Calculated properties

- TiCr2 (Fd-3m), Cu substituting for Cr, 1 in 16: r²SCAN density of states within about 0.4 eV of the Fermi level 0.762 states/eV per atom
- TaMo₃S₇Te (#156), P substitutional on S (site 1 of 7), 1/28 substitution: HSE06+D3(BJ) density of states within about 0.4 eV of the Fermi level 0.188 states/eV per atom